Simulation summary

According to r2SCAN meta-GGA, the 12 Ga atoms in amorphous Ga-Zn oxide (Ga:Zn = 1:5) (defect-free, quenched sample 3) (remark: not checked against measurements; a learned potential made the glass) has a standard deviation over atoms of the initial-state Ga 1s shift of 0.18 eV, a lowest initial-state Ga 1s binding-energy shift (relative to their mean) of -0.34 eV and a highest initial-state Ga 1s binding-energy shift (relative to their mean) of 0.29 eV.